With r2SCAN+rVV10//rev-vdW-DF2, we obtain for H loss from adsorbed cyclopentadienyl to give cyclo[CCHCHCHCH]* and H* on Mo(111) (remark: the same calculation in rev-vdW-DF2 missed its lab check) an activation barrier from the adsorbed reactant of 0.99 eV.
With r2SCAN+rVV10//rev-vdW-DF2, we obtain for the fragmentation of surface-bound Ru(cyclo[CCHCHCHCHCH])(chd) into Ru(chd) and cyclo[CCHCHCHCHCH] adsorbates on ruthenium (10-15) (chd: 1,3-cyclohexadiene) (remark: the same calculation in rev-vdW-DF2 missed its lab check) an activation barrier from the adsorbed reactant of 1.57 eV.